First-principles data

| formula | symmetry | functional | remark | result | measured |
|---|---|---|---|---|---|
| TlPaO4 | P-4m2, #115 | GGA-PBEsol | - | formation energy -2.4 eV per atom | - |
| CsGaS2-mC16 | C2/c | r²SCAN+rVV10 | without LO-TO splitting | highest zone-center phonon 393 cm⁻¹ | - |
| KCuAu2S2 | P21/m, #11 | GGA-PBEsol | without LO-TO splitting | highest zone-center phonon 410 cm⁻¹ | - |
| ZnSiAsP | Pmm2, #25 | r²SCAN | - | volume 20 Å³ per atom | - |
| Co2CrO6 | C2/m, #12 | r²SCAN | - | theoretical band gap 0.0 eV | - |
| indium(I) oxide | P-3m1, #164 | HSE | - | density 6.59 g/cm³ | In2O (phase not stated): density = 6.99 g/cm³ |
| IrSBr | Pmmn | HSE | - | theoretical least direct gap 1.14 eV | - |
| Ca3BiBr3 | Pm-3m, #221 | r²SCAN+rVV10 | - | formation energy -1.9 eV per atom | - |
| MgAlGe | P4/nmm, #129 | r²SCAN | - | highest vibration at Γ, without the longitudinal shift 315 cm⁻¹; lowest optical vibration 80 cm⁻¹; root-mean-square frequency of the vibrations 192 cm⁻¹ | - |
| copper scandium oxide | P2/c, #13 | r²SCAN | - | magnetic moment 0.0 μB per atom | - |
| Ba(ClO2)2 | C2/m | G0W0 from r²SCAN | - | least direct gap by G0W0 from r2SCAN 6.07 eV; excess of the least direct gap over the band gap by G0W0 from r2SCAN 0.00 eV | - |
| Tl2CaSe2 | R-3m, #166 | r²SCAN+rVV10 | - | formation energy -1.2 eV per atom | - |
| Ca2AlAsO6 | P21/c, #14 | r²SCAN | - | formation energy -2.7 eV per atom | - |
| CaPbLaF7 | Imm2, #44 | PET-MAD | - | rise of pressure for each kelvin at fixed volume and 300 K by a learned potential 7.19 MPa/K | - |
| HB4O5F3 | Pc, #7 | HSE | - | theoretical band gap 9.9 eV | - |
| BaCu2Ga | R-3m | r²SCAN | - | phonon-limited resistivity at 300 K along the best direction 15.56 μΩ cm; ratio of the highest to the lowest resistivity by direction 9.10; phonon-limited resistivity at 77 K by Ziman's formula in r2SCAN 4.77 μΩ cm; rise of the phonon-limited resistivity with temperature at 300 K in r2SCAN 0.34 % per K; Drude lifetime of the electrons at 300 K in r2SCAN 8.1 fs; plasma energy in r2SCAN 5.22 eV | - |